Simulation summary

α-cristobalite SiO2(101) with 4.9 Si-CH3 per nm², etch step (*O)3Si(CH3) + H2O(g) → (*O)3Si(OH) + CH4(g) (H2O replacing CH3), periodic slab with a lateral area of 1.63 nm²
functional: transition-state theory on r2SCAN+rVV10
remark: this method missed its lab check on barriers
base-10 logarithm of the reaction rate in s⁻¹ per unoccupied site, starting from the gaseous reactant at 1 Torr and 25 °C: -29.6
base-10 logarithm of the reaction rate in s⁻¹ per unoccupied site, starting from the gaseous reactant at 1 Torr and 250 °C: -16.1
base-10 logarithm of the reaction rate in s⁻¹ per unoccupied site, starting from the gaseous reactant at 1 Torr and 600 °C: -8.8
decadic logarithm of the barrier-crossing rate constant in s⁻¹ from the adsorbed state at 25 °C: -25.4
decadic logarithm of the barrier-crossing rate constant in s⁻¹ from the adsorbed state at 250 °C: -9.5
decadic logarithm of the barrier-crossing rate constant in s⁻¹ from the adsorbed state at 600 °C: -1.1

Br/Si(111), reaction H2(g) + Br* → H* + HBr(g) (exchange with a surface group; the two bonds swap partners) at a surface Si atom, 1.15 nm² slab cell
functional: transition-state theory on RPBE//r2SCAN+rVV10
remark: not checked against measurements; a higher saddle may lie on the way
log₁₀ of the rate of crossing the barrier from the gas, per free site, in s⁻¹, at p = 1 Torr and T = 400 °C: -14.0
log₁₀ of the rate of crossing the barrier from the gas, per free site, in s⁻¹, at p = 1 Torr and T = 600 °C: -9.9
log₁₀ of the rate of crossing the barrier from the gas, per free site, in s⁻¹, at p = 1 Torr and T = 800 °C: -7.3
log₁₀ of the rate of crossing the barrier from the gas, per free site, in s⁻¹, at p = 1 Torr and T = 1000 °C: -5.5

Si(001)-(2×1)-H surface, reaction Si2H6(g) + H* → Si2H5* + H2(g) (exchange with a surface group; the molecule's Si atom gives one of its own H atoms to the leaving group, and takes the surface's) at a surface Ge atom next to Si, 2.36 nm² slab cell
functional: transition-state theory on RPBE//r2SCAN+rVV10
remark: not checked against measurements
log₁₀ of the rate of crossing the barrier from the gas, per free site, in s⁻¹, at p = 1 Torr and T = 400 °C: -13.7
log₁₀ of the rate of crossing the barrier from the gas, per free site, in s⁻¹, at p = 1 Torr and T = 600 °C: -9.6
log₁₀ of the rate of crossing the barrier from the gas, per free site, in s⁻¹, at p = 1 Torr and T = 800 °C: -7.0
log₁₀ of the rate of crossing the barrier from the gas, per free site, in s⁻¹, at p = 1 Torr and T = 1000 °C: -5.2

OH-terminated 4H-SiC(0001) (one OH per surface Si atom), etch step (*C)3Si(OH) + HCl(g) → (*C)3SiCl + H2O(g) (HCl replacing OH), periodic slab with a lateral area of 0.98 nm²
functional: transition-state theory on HSE06-D3(BJ)//r2SCAN+rVV10 with a ωB97M-V cluster correction
remark: r2SCAN+rVV10 missed its lab check on barriers; on the hexagonally stacked one of this polytype's two terraces; the saddle may be that of another motion
base-10 logarithm of the reaction rate in s⁻¹ per unoccupied site, starting from the gaseous reactant at 1 Torr and 25 °C: -40.8
base-10 logarithm of the reaction rate in s⁻¹ per unoccupied site, starting from the gaseous reactant at 1 Torr and 250 °C: -22.1
base-10 logarithm of the reaction rate in s⁻¹ per unoccupied site, starting from the gaseous reactant at 1 Torr and 600 °C: -12.0
decadic logarithm of the barrier-crossing rate constant in s⁻¹ from the adsorbed state at 25 °C: -35.1
decadic logarithm of the barrier-crossing rate constant in s⁻¹ from the adsorbed state at 250 °C: -14.7

AlN(10-10), with one NH2 on each top Al and one H on each top N, reaction N-AlMe(OiPr)* + H → N-Al(OiPr)* + CH4 (ligand's removal by a hydrogen atom; following N-H* + AlMe2(OiPr) → N-AlMe(OiPr)* + CH4; the grafted Al is bonded to one N and one NH2 of the surface), 0.93 nm² cell
functional: transition-state theory on r2SCAN+rVV10
remark: not checked against measurements
log₁₀ of the rate of crossing the barrier from the gas, per free site, in s⁻¹, at p = 1 Torr and T = 100 °C: -4.7
log₁₀ of the rate of crossing the barrier from the gas, per free site, in s⁻¹, at p = 1 Torr and T = 200 °C: -2.7
log₁₀ of the rate of crossing the barrier from the gas, per free site, in s⁻¹, at p = 1 Torr and T = 300 °C: -1.3
log₁₀ of the rate of crossing the barrier from the gas, per free site, in s⁻¹, at p = 1 Torr and T = 400 °C: -0.4
log k (base 10, s⁻¹) referenced to the adsorbed state, T = 100 °C: 0.3
log k (base 10, s⁻¹) referenced to the adsorbed state, T = 200 °C: 3.0

H/Ge(111), reaction SiCl4(g) + H* → SiCl3* + HCl(g) (exchange with a surface group; the two bonds swap partners) at a surface Ge atom, 1.25 nm² slab cell
functional: transition-state theory on r2SCAN+rVV10
remark: not checked against measurements
log₁₀ of the rate of crossing the barrier from the gas, per free site, in s⁻¹, at p = 1 Torr and T = 300 °C: -15.4
log₁₀ of the rate of crossing the barrier from the gas, per free site, in s⁻¹, at p = 1 Torr and T = 400 °C: -12.7
log₁₀ of the rate of crossing the barrier from the gas, per free site, in s⁻¹, at p = 1 Torr and T = 500 °C: -10.7
log k (base 10, s⁻¹) referenced to the adsorbed state, T = 300 °C: -6.3
log k (base 10, s⁻¹) referenced to the adsorbed state, T = 400 °C: -3.4
log k (base 10, s⁻¹) referenced to the adsorbed state, T = 500 °C: -1.3

bare ruthenium (0001) facet, etch step SF6(g) → 3 F (each on 1 Ru) + SF3 (near the surface, with no covalent bond to it), where the SF3 is held as a cation (SF6 breaking its S-F bond), lateral cell area of 1.01 nm²
functional: transition-state theory on rev-vdW-DF2//r2SCAN+rVV10
remark: not checked against measurements
log10 of the rate per vacant site in s⁻¹ for barrier crossing from the gas phase, 1 Torr and 250 °C: 4.5
log10 of the rate per vacant site in s⁻¹ for barrier crossing from the gas phase, 1 Torr and 600 °C: 4.4

β-Si3N4(0001) with 6.0 surface NH2 and 6.0 surface NH species per square nanometre, reaction N-WCl4* + NH3 → N-WCl3(NH2)* + HCl (co-reactant's ligand exchange; following N-H* + WCl5 → N-WCl4* + HCl; the grafted W is bonded to one N of the surface; one surface proton has also moved), 1.50 nm² slab cell
functional: transition-state theory on r2SCAN+rVV10
remark: this method missed its lab check on barriers; the products lie above the transition state
log₁₀ of the rate of crossing the barrier from the gas, per free site, in s⁻¹, at p = 1 Torr and T = 200 °C: -1.2
log₁₀ of the rate of crossing the barrier from the gas, per free site, in s⁻¹, at p = 1 Torr and T = 300 °C: -0.7
log₁₀ of the rate of crossing the barrier from the gas, per free site, in s⁻¹, at p = 1 Torr and T = 400 °C: -0.3
log k (base 10, s⁻¹) referenced to the adsorbed state, T = 100 °C: -3.3
log k (base 10, s⁻¹) referenced to the adsorbed state, T = 200 °C: -0.1
log k (base 10, s⁻¹) referenced to the adsorbed state, T = 300 °C: 2.0